First-principles data

[r2SCAN on HSE06 geometries] β-Ga₂O₃, Ga vacancy paired with a F-for-O substitution, charge +1, spin 3/2, on the Ga site with 4 O at a mean 1.84 Å and the O site with 3 Ga at a mean 1.91 Å, about Cs symmetry, nucleus: Ga with 4 O at 1.82 to 1.87 Å, 1.87 Å from the atom with the most spin, mean of 2 alike (remark: the ground state is unsure): ⁶⁹Ga nuclear quadrupole coupling eQV_zz/h = -18.8 MHz, spin-up minus spin-down electron count in the atom's Voronoi cell = -0.007 electrons
[r2SCAN on HSE06 geometries] GaN, Ga vacancy, charge -1, spin 1, about Cs symmetry, nucleus: Ga with 4 N at 1.86 to 1.97 Å, 3.87 Å from the atom with the most spin: ⁶⁹Ga nuclear quadrupole coupling eQV_zz/h = -25.7 MHz, spin-up minus spin-down electron count in the atom's Voronoi cell = -0.002 electrons